Pd2N (space group Pnnm)
functional: rev-vdW-DF2
remark: not checked against measurements; counts from a falsely ferromagnetic state of an element; has imaginary modes
harmonic ΔG of formation from Pd(s) + N2(g) at 200 °C and 1 bar N2: 0.655 eV atom⁻¹
harmonic ΔG of formation from Pd(s) + N2(g) at 300 °C and 1 bar N2: 0.672 eV atom⁻¹
harmonic ΔG of formation from Pd(s) + N2(g) at 400 °C and 1 bar N2: 0.689 eV atom⁻¹

otherwise H-covered Si(001)-2×1, reaction Si4H10(g) → Si2H5* + Si2H5* (dissociative adsorption) at the two atoms of one dimer (bare Si and bare Si), 2.36 nm² cell
functional: transition-state theory on rev-vdW-DF2//r²SCAN+rVV10
remark: r2SCAN+rVV10 missed its lab check on barriers; a lower path may exist
log k (base 10, s⁻¹) referenced to the adsorbed state, T = 800 °C: 9.5
log k (base 10, s⁻¹) referenced to the adsorbed state, T = 1000 °C: 10.2

(101) surface of α-cristobalite SiO2 with a single-silanol density of 4.9 nm⁻², Si atom (in Cl4H2NSi2; bonded to N, Cl and Si, and to O of the surface) of the adsorbed product of the step O-Si(SiCl3)Cl2* + NH3 → O-Si(SiCl3)Cl(NH2)* + HCl (earlier: Si2Cl6 binds at O-H and loses Cl as HCl; SiCl3 = trichlorosilyl), coverage 0.61 × 10¹⁴ cm⁻²
functional: r²SCAN ΔSCF on r²SCAN+rVV10 geometries
remark: its lab check passed, but had no case like this; the product may have lower forms
Si 2p3/2 core-level binding energy (CLBE, from the surface's pre-adsorption vacuum level, aligned to one measured peak): 108.17 eV
Si 2p3/2 relative binding energy (substrate line set to zero): -0.48 eV
Si 2p3/2 CLS in the initial-state approximation, relative to the substrate peak: 0.11 eV
ΔBE_final(Si 2p3/2) vs. substrate peak: -0.59 eV

H* + TiI4* → HI* + TiI3* on Al-terminated Al3Ti(110)
functional: harmonic transition-state theory on r²SCAN+rVV10//rev-vdW-DF2
remark: the same calculation in rev-vdW-DF2 missed its lab check on barriers; may include the slab's own magnetism; probably too high; only an estimate, as no saddle converged
log10 of the site-normalized forward rate constant in s⁻¹ at unit coverages, 200 °C: -3.6
log10 of the site-normalized forward rate constant in s⁻¹ at unit coverages, 300 °C: -0.3
log10 of the site-normalized forward rate constant in s⁻¹ at unit coverages, 400 °C: 2.1

the hcp Ru(0001) / B20 PdAl(001) junction, listed from the bottom up, matched at 15:4 surface cells, strained by up to 1%, each crystal's close-packed rows turned from the last one's by 7°
functional: LAK + Landauer transport
remark: the same calculation in r2SCAN missed its lab check on sharp joins of pure metals; an idealized interface
RA product: 3.55 fΩ m²
average electron reflection coefficient, incident from the bottom Ru: 88.3 %
R̄ for electrons incident from the upper PdAl: 52.7 %
Landauer conductance divided by cross-sectional area: 0.1985 ×10¹⁵ S/m²

Co/1H-NbS2 free-standing monolayer with one S2 double vacancy, both S atoms of a column removed (one Co atom)
functional: rev-vdW-DF2
remark: the same calculation in r2SCAN+rVV10 missed its lab check
adsorption energy at the most stable site, relative to the isolated atom (positive = bound): 5.05 eV
ΔETS for atom permeation, referenced to the gas-phase atom: -3.74 eV
energy at the most stable site relative to bulk Co: 0.12 eV
ETS for penetration vs. bulk Co: 1.43 eV
ΔE at the most stable site, relative to an adatom on the defect-free sheet: -0.45 eV
energy at the through-sheet saddle point with respect to an adatom on the defect-free sheet: 0.87 eV

aqueous-phase H3O⁺-promoted hydrolysis of the Si–O linkage in a Si(NH2)(OH)2-OSiH3 cluster representing silicon oxynitride, associative pathway, 3 additional explicit waters, etchant concentration 1 mol/L
functional: ωB97M-V/SMD//B3LYP-D4
remark: this method missed its lab check
electronic energy ΔE of the prereaction complex referenced to the free reactants: -81.8 kJ mol⁻¹
electronic energy of the first saddle point (Si–O bond formation) measured from the separated reactants: -80.1 kJ mol⁻¹
electronic energy change from the separated reactants to the first intermediate (adduct): -92.7 kJ mol⁻¹
second-step (H transfer) transition-state electronic energy relative to the reactants at infinite separation: -76.5 kJ mol⁻¹
electronic energy of the second reaction intermediate (adduct) measured from the reactants at infinite separation: -77.0 kJ mol⁻¹
relative electronic energy of TS3 (H transfer, separated reactants set to zero): -57.8 kJ mol⁻¹

SiF adsorbed on Mo(321)
functional: rev-vdW-DF2
remark: this method missed its lab check
E_form (ref. HF(g), SiH4(g), H2(g)): -3.01 eV